Calculated properties

According to N12, Co10Ni3Pt3 [Imm2] has a net moment of 1.2 μB per atom.
According to DFT (LDA), CsMnBr3 [P63/mmc] (remark: not the ground state) has a net moment of 1.0 μB per atom.